{"compound": "rock-salt SrS", "space_group": "Fm-3m", "method": "DFT (PBE)", "GH [GPa]": 32.36, "aggregate Young's modulus Y (VRH) [GPa]": 79.45, "elastic constant C11 [GPa]": 108.1, "elastic constant C12 [GPa]": 18.84, "elastic constant C44 [GPa]": 26.03, "maximum phonon frequency at Γ (simulation cell) [1/cm]": 211.1}